Computed values

Compound	Space group	Case	Functional	Remark	Result
trigonal GaAlSeS	P3m1	two-dimensional (2D) nanosheet, 2L	LDA	-	mh* (harmonic average over directions) 0.406 mₑ
cubic Ba2SrCa (110) surface	F-43m	13.3 Å thick film	PBEsol	-	computed E_gap 0.00 eV
In2Si2Te5S	-	two-dimensional (2D) nanosheet	PET-OMAD-S (machine-learned potential)	doubtful: the cell and its end members may not have kept one structure	mixing energy relative to isostructural InSiTe3 and InSiS3 sheets 9.389 meV per atom
W6Ni7	R-3m	(10-11) surface, 4.0 Å film	vdW-DF3-opt1	doubtful: it includes the strain energy of another functional's geometry	γ_surf 3.28 J/m2
tetragonal SrIn8	I4/mmm	neutral vacancy on the In sublattice (next to 11 In and 1 Sr), 27-site supercell, μ_In at the In-rich limit	LDA	doubtful: it includes the strain energy of another functional's geometry	ΔEf 0.53 eV
Ru8Si9Ge3	C2	-	PET-MAD-S 1.6 (machine-learned potential)	doubtful: the cells may differ in a second way, such as a distortion that only some of them made, so their differences needn't come from the stated change	formation energy per atom -0.51 eV/atom
rhombohedral Na2PbMnBr6	R3	S atom occupying a Br lattice site (site 1 of 2), 1 out of 18	PBEsol	-	computed maximum bandgap in the neighbourhood of the Fermi energy 0.731 eV; computed HOMO-LUMO gap 0.277 eV
orthorhombic Pd3Ag2Sn (010) surface	Cmmm	18.4 Å thick film	MGGAC	-	work function φ 4.41 eV